Compound; Symmetry; Case; Functional; Remark; Result
Ru2Al3; #139; Cl_i migration, direction of maximum diffusivity, which lies in the (001) plane; PBEsol + harmonic transition-state theory on rescaled r²SCAN geometries and vibrations; "not checked against measurements; most of the impurity would be trapped at vacancies, so a measured diffusivity would be lower; reaching this path from the most stable site may cost more"; "common logarithm of the diffusion constant in m² s⁻¹ at 100 °C -28.2; common logarithm of the diffusion constant in m² s⁻¹ at 400 °C -18.4; common logarithm of the diffusion constant in m² s⁻¹ at 800 °C -13.9; diffusion Ea (local Arrhenius slope, 400 °C) 1.62 eV; log10 of the diffusion pre-exponential factor D0 (m²/s) at 400 °C -6.2"
titanium; #194; B_i migration, slowest axis ∥ [001]; r²SCAN+rVV10 + harmonic transition-state theory on rescaled r²SCAN geometries and vibrations; the same calculation in r2SCAN missed its lab check on diffusivities; "common logarithm of the diffusion constant in m² s⁻¹ at 100 °C -24.7; common logarithm of the diffusion constant in m² s⁻¹ at 400 °C -16.2; common logarithm of the diffusion constant in m² s⁻¹ at 800 °C -12.2; diffusion Ea (local Arrhenius slope, 400 °C) 1.42 eV; log10 of the diffusion pre-exponential factor D0 (m²/s) at 400 °C -5.5"
titanium disilicide; #70; Br_i migration, in its stable configuration Br displaces one Si atom and occupies its site, shortest axis a, longest axis c, slowest diffusion, along [010]; RPBE + harmonic transition-state theory on rescaled r²SCAN geometries and vibrations; "not checked against measurements; the small cell strains the saddle, raising its energy; most of the impurity would be trapped at vacancies, so a measured diffusivity would be lower"; "common logarithm of the diffusion constant in m² s⁻¹ at 100 °C -35.9; common logarithm of the diffusion constant in m² s⁻¹ at 400 °C -23.2; common logarithm of the diffusion constant in m² s⁻¹ at 800 °C -17.3; diffusion Ea (local Arrhenius slope, 400 °C) 2.11 eV; log10 of the diffusion pre-exponential factor D0 (m²/s) at 400 °C -7.4"
Ni2Si; Pnma; F migration by the interstitial mechanism, in the slowest direction, along [100]; r²SCAN+rVV10 + harmonic transition-state theory on rescaled r²SCAN geometries and vibrations; "not checked against measurements; most of the impurity would be trapped at vacancies, so a measured diffusivity would be lower"; "common logarithm of the diffusion constant in m² s⁻¹ at 100 °C -16.6; common logarithm of the diffusion constant in m² s⁻¹ at 400 °C -12.1; common logarithm of the diffusion constant in m² s⁻¹ at 800 °C -10.1; diffusion Ea (local Arrhenius slope, 400 °C) 0.73 eV; log10 of the diffusion pre-exponential factor D0 (m²/s) at 400 °C -6.6"
added boron atom in amorphous Ta2N; -; mean across supercells, quantum tunneling not included; r²SCAN + harmonic transition-state theory; "not checked against measurements; an unconverged hop may be higher; for H in metallic glasses such barriers are mostly above the measured ones; a learned potential made the glass; may be off by several orders of magnitude"; "log10 diff. coeff. (m²/s) at 25 °C -60.4; log10 diff. coeff. (m²/s) at 100 °C -49.6; log10 diff. coeff. (m²/s) at 400 °C -30.4"
trinickel aluminide; #221; B_i migration; PBEsol + harmonic transition-state theory on rescaled r²SCAN geometries and vibrations; "not checked against measurements; run without spin, though r2SCAN would give the crystal moments"; "common logarithm of the diffusion constant in m² s⁻¹ at 100 °C -40.1; common logarithm of the diffusion constant in m² s⁻¹ at 400 °C -24.6; common logarithm of the diffusion constant in m² s⁻¹ at 800 °C -17.4; diffusion Ea (local Arrhenius slope, 400 °C) 2.58 eV; log10 of the diffusion pre-exponential factor D0 (m²/s) at 400 °C -5.3"
iridium; #225; P_i migration; RPBE + harmonic transition-state theory on rescaled r²SCAN geometries and vibrations; "not checked against measurements; the small cell strains the interstitial, raising its energy; the small cell strains the saddle, raising its energy; most of the impurity would be trapped at vacancies, so a measured diffusivity would be lower"; "common logarithm of the diffusion constant in m² s⁻¹ at 100 °C -35.0; common logarithm of the diffusion constant in m² s⁻¹ at 400 °C -22.1; common logarithm of the diffusion constant in m² s⁻¹ at 800 °C -16.2; diffusion Ea (local Arrhenius slope, 400 °C) 2.14 eV; log10 of the diffusion pre-exponential factor D0 (m²/s) at 400 °C -6.1"
titanium trialuminide; #139; N_i migration, slowest axis ∥ [001]; RPBE + harmonic transition-state theory on rescaled r²SCAN geometries and vibrations; not checked against measurements; "common logarithm of the diffusion constant in m² s⁻¹ at 100 °C -27.1; common logarithm of the diffusion constant in m² s⁻¹ at 400 °C -17.2; common logarithm of the diffusion constant in m² s⁻¹ at 800 °C -12.6; diffusion Ea (local Arrhenius slope, 400 °C) 1.64 eV; log10 of the diffusion pre-exponential factor D0 (m²/s) at 400 °C -4.9"